{"compound": "amorphous InGaZnO4", "system": "Zn atom (neighbours O at 1.99, 2.08, 2.14 and 2.21 Å; H at 1.72 Å; nearest metal In at 3.05 Å; 1.72 Å from the defect) at an O vacancy holding one H (charge -1; as H on metal; the missing O was bonded to 2 Ga and 1 Zn; nearest metals Ga at 1.9 Å, Zn at 2.1 Å, Ga at 2.7 Å, Ga at 3.1 Å and Zn at 3.4 Å)", "method": "r2SCAN", "remark": "such values missed their lab check; a learned potential made the glass; it may ionize in a larger cell; metals trap two of the electrons, and in HSE06 such forms are almost never as stable as charge +1", "C_Q (e²qQ/h) of ⁶⁷Zn [MHz]": -13.7, "asymmetry parameter η of the electric field gradient tensor": 0.58}
{"compound": "amorphous In-Ga-Zn oxide (In:Ga:Zn = 1:3:2)", "system": "Zn atom (bonded to 4 O at 1.94 to 2.10 Å), defect-free, quenched sample 4", "method": "LAK on r2SCAN geometries", "remark": "such values missed their lab check; a learned potential made the glass", "C_Q (e²qQ/h) of ⁶⁷Zn [MHz]": 17.0}
{"compound": "amorphous phase of In-Ga-Zn-O with 2:1:1 cation stoichiometry", "system": "Zn atom (bonded to 3 O; to 4 O without the defect; 2.99 Å from the defect) at interstitial H (charge +1; as a hydroxyl; nearest metals Zn at 2.3 Å, Ga at 2.4 Å, Zn at 2.9 Å, Zn at 3.0 Å and In at 3.0 Å)", "method": "HSE06 on r2SCAN geometries", "remark": "such values missed their lab check; a learned potential made the glass; the structure isn't a minimum in HSE06", "C_Q (e²qQ/h) of ⁶⁷Zn [MHz]": 40.8}
{"compound": "amorphous phase of In-Ga-Zn-O with 4:2:3 cation stoichiometry", "system": "Zn atom (bonded to 5 O; to 4 O without the defect; 2.46 Å from the defect) at interstitial H (charge -1; as a hydroxyl; nearest metals Ga at 2.3 Å, Zn at 2.5 Å, Zn at 2.5 Å, Zn at 2.5 Å and Ga at 2.6 Å)", "method": "LAK on r2SCAN geometries", "remark": "such values missed their lab check; a learned potential made the glass; it may ionize in a larger cell; metals trap two of the electrons, and in HSE06 such forms are almost never as stable as charge +1", "C_Q (e²qQ/h) of ⁶⁷Zn [MHz]": -14.7}
{"compound": "amorphous phase of In-Ga-Zn-O with 1:3:6 cation stoichiometry", "system": "Zn atom (bonded to 4 O; 3.60 Å from the defect) at an O vacancy holding one H (charge -1; as H on metal; the missing O was bonded to 1 In, 2 Ga and 1 Zn; nearest metals Ga at 1.7 Å, Ga at 1.7 Å, Zn at 1.9 Å, In at 2.6 Å and Ga at 3.2 Å)", "method": "r2SCAN", "remark": "such values missed their lab check; a learned potential made the glass; metals trap two of the electrons, and in HSE06 such forms are almost never as stable as charge +1", "C_Q (e²qQ/h) of ⁶⁷Zn [MHz]": 48.3, "asymmetry parameter η of the electric field gradient tensor": 0.15}
{"compound": "amorphous phase of In-Ga-Zn-O with 5:1:6 cation stoichiometry", "system": "Zn atom (bonded to 4 O at 1.93 to 2.09 Å), no defects, quench #1", "method": "HSE06 on r2SCAN geometries", "remark": "such values missed their lab check; a learned potential made the glass", "C_Q (e²qQ/h) of ⁶⁷Zn [MHz]": 11.0}
{"compound": "amorphous phase of In-Ga-Zn-O with 1:1:4 cation stoichiometry", "system": "Zn atom (bonded to 4 O; 2.44 Å from the defect) at an O vacancy (charge +2; the missing O was bonded to 1 In and 3 Zn; nearest metals In at 2.0 Å, Zn at 2.4 Å, Zn at 2.4 Å, Zn at 2.5 Å and Zn at 3.1 Å)", "method": "r2SCAN", "remark": "such values missed their lab check; a learned potential made the glass", "C_Q (e²qQ/h) of ⁶⁷Zn [MHz]": 27.6, "asymmetry parameter η of the electric field gradient tensor": 0.19}
{"compound": "amorphous In-Zn mixed oxide with a molar In-to-Zn ratio of 1:3", "system": "Zn atom (bonded to 4 O; 3.81 Å from the defect) at interstitial H (charge +1; as a hydroxyl; nearest metals Zn at 2.5 Å, Zn at 2.5 Å, Zn at 2.6 Å, Zn at 2.6 Å and Zn at 2.6 Å)", "method": "r2SCAN", "remark": "such values missed their lab check; a learned potential made the glass; includes a lasting rearrangement of the glass; the sign means little, as η is near 1", "C_Q (e²qQ/h) of ⁶⁷Zn [MHz]": -23.6, "asymmetry parameter η of the electric field gradient tensor": 0.91}
{"compound": "amorphous phase of In-Ga-Zn-O with 1:1:2 cation stoichiometry", "system": "Zn atom (bonded to 4 O; 3.62 Å from the defect) at an O vacancy holding one H (charge +1; as H on metal; the missing O was bonded to 2 In and 2 Zn; nearest metals Zn at 1.8 Å, In at 2.1 Å, In at 2.3 Å, Zn at 2.5 Å and In at 3.1 Å)", "method": "HSE06 on r2SCAN geometries", "remark": "such values missed their lab check; a learned potential made the glass", "C_Q (e²qQ/h) of ⁶⁷Zn [MHz]": 25.4}
{"compound": "amorphous Ga-Zn oxide (Ga:Zn = 1:5)", "system": "Zn atom (bonded to 3 O; to 4 O without the defect; 1.71 Å from the defect) at an O vacancy (charge 0; the missing O was bonded to 1 Ga and 2 Zn; nearest metals Ga at 1.6 Å, Zn at 1.6 Å, Zn at 1.7 Å, Zn at 3.2 Å and Ga at 3.3 Å)", "method": "r2SCAN", "remark": "such values missed their lab check; a learned potential made the glass", "C_Q (e²qQ/h) of ⁶⁷Zn [MHz]": 15.9, "asymmetry parameter η of the electric field gradient tensor": 0.73}
{"compound": "amorphous Ga-Zn mixed oxide with a molar Ga-to-Zn ratio of 2:1", "system": "Zn atom (bonded to 4 O; 3.88 Å from the defect) at interstitial H (charge +1; as a hydroxyl; nearest metals Ga at 2.4 Å, Ga at 2.5 Å, Zn at 2.8 Å, Zn at 2.9 Å and Zn at 3.3 Å)", "method": "r2SCAN", "remark": "such values missed their lab check; a learned potential made the glass; includes a lasting rearrangement of the glass; the sign means little, as η is near 1", "C_Q (e²qQ/h) of ⁶⁷Zn [MHz]": -28.3, "asymmetry parameter η of the electric field gradient tensor": 0.93}
{"compound": "amorphous In-Zn mixed oxide with a molar In-to-Zn ratio of 1:1", "system": "Zn atom (bonded to 4 O at 1.92 to 2.16 Å), no defects, quench #4", "method": "LAK on r2SCAN geometries", "remark": "such values missed their lab check; a learned potential made the glass", "C_Q (e²qQ/h) of ⁶⁷Zn [MHz]": 26.9}
{"compound": "amorphous phase of In-Ga-Zn-O with 3:1:2 cation stoichiometry", "system": "Zn atom (bonded to 4 O; 3.92 Å from the defect) at an O vacancy (charge +2; the missing O was bonded to 3 In and 1 Zn; nearest metals Zn at 1.9 Å, In at 2.3 Å, In at 2.4 Å, In at 2.6 Å and In at 3.4 Å)", "method": "HSE06 on r2SCAN geometries", "remark": "such values missed their lab check; a learned potential made the glass; includes a lasting rearrangement of the glass", "C_Q (e²qQ/h) of ⁶⁷Zn [MHz]": -31.9}
{"compound": "amorphous phase of In-Ga-Zn-O with 2:1:3 cation stoichiometry", "system": "Zn atom (bonded to 4 O; 3.72 Å from the defect) at interstitial H (charge +1; as a hydroxyl; nearest metals Zn at 2.4 Å, Zn at 2.4 Å, In at 2.7 Å, In at 2.8 Å and In at 2.8 Å)", "method": "r2SCAN", "remark": "such values missed their lab check; a learned potential made the glass", "C_Q (e²qQ/h) of ⁶⁷Zn [MHz]": -20.0, "asymmetry parameter η of the electric field gradient tensor": 0.69}
{"compound": "amorphous phase of In-Ga-Zn-O with 5:1:3 cation stoichiometry", "system": "Zn atom (bonded to 4 O; 3.20 Å from the defect) at an O vacancy holding one H (charge +1; as H on metal; the missing O was bonded to 2 In and 1 Zn; nearest metals In at 2.1 Å, In at 2.1 Å, Zn at 2.2 Å, In at 3.2 Å and Zn at 3.2 Å)", "method": "LAK on r2SCAN geometries", "remark": "such values missed their lab check; a learned potential made the glass", "C_Q (e²qQ/h) of ⁶⁷Zn [MHz]": -16.6}
{"compound": "amorphous In-Zn oxide (In:Zn = 1:5)", "system": "Zn atom (bonded to 4 O; 3.56 Å from the defect) at an O vacancy (charge +2; the missing O was bonded to 4 Zn; nearest metals Zn at 1.9 Å, Zn at 2.3 Å, Zn at 2.3 Å, Zn at 2.6 Å and Zn at 3.1 Å)", "method": "LAK on r2SCAN geometries", "remark": "such values missed their lab check; a learned potential made the glass", "C_Q (e²qQ/h) of ⁶⁷Zn [MHz]": -16.8}
{"compound": "amorphous In-Zn mixed oxide with a molar In-to-Zn ratio of 1:2", "system": "Zn atom (bonded to 4 O; 3.82 Å from the defect) at interstitial H (charge -1; as a hydroxyl; nearest metals Zn at 2.3 Å, Zn at 2.4 Å, Zn at 2.5 Å, In at 2.8 Å and Zn at 3.0 Å)", "method": "HSE06 on r2SCAN geometries", "remark": "such values missed their lab check; a learned potential made the glass; metals trap two of the electrons, and in HSE06 such forms are almost never as stable as charge +1", "C_Q (e²qQ/h) of ⁶⁷Zn [MHz]": -11.6}
{"compound": "amorphous phase of In-Ga-Zn-O with 2:2:1 cation stoichiometry", "system": "Zn atom (bonded to 4 O; 3.47 Å from the defect) at interstitial H (charge -1; as a hydroxyl; nearest metals Zn at 2.2 Å, In at 2.5 Å, In at 2.6 Å, Ga at 2.7 Å and Zn at 2.7 Å)", "method": "HSE06 on r2SCAN geometries", "remark": "such values missed their lab check; a learned potential made the glass; metals trap two of the electrons, and in HSE06 such forms are almost never as stable as charge +1; includes a lasting rearrangement of the glass", "C_Q (e²qQ/h) of ⁶⁷Zn [MHz]": -18.1}
{"compound": "amorphous In-Zn oxide (In:Zn = 5:1)", "system": "Zn atom (bonded to 4 O; 3.56 Å from the defect) at an O vacancy holding two H (charge +2; as one H on metal and a hydroxyl; the missing O was bonded to 4 In and 1 Zn; nearest metals Zn at 2.0 Å, In at 2.3 Å, In at 2.6 Å, In at 2.7 Å and In at 2.8 Å)", "method": "r2SCAN", "remark": "such values missed their lab check; a learned potential made the glass", "C_Q (e²qQ/h) of ⁶⁷Zn [MHz]": 18.4, "asymmetry parameter η of the electric field gradient tensor": 0.73}
{"compound": "amorphous phase of In-Ga-Zn-O with 2:1:2 cation stoichiometry", "system": "Zn atom (bonded to 4 O; 3.73 Å from the defect) at an O vacancy holding one H (charge +1; as H on metal; the missing O was bonded to 3 In and 1 Ga; nearest metals Ga at 1.8 Å, In at 2.4 Å, In at 2.5 Å, In at 2.5 Å and Ga at 3.6 Å)", "method": "HSE06 on r2SCAN geometries", "remark": "such values missed their lab check; a learned potential made the glass", "C_Q (e²qQ/h) of ⁶⁷Zn [MHz]": 18.8}
{"compound": "amorphous phase of In-Ga-Zn-O with 3:1:1 cation stoichiometry", "system": "Zn atom (bonded to 5 O at 1.92 to 2.35 Å), no defects, quench #2", "method": "r2SCAN", "remark": "such values missed their lab check; a learned potential made the glass", "C_Q (e²qQ/h) of ⁶⁷Zn [MHz]": -24.8, "asymmetry parameter η of the electric field gradient tensor": 0.26}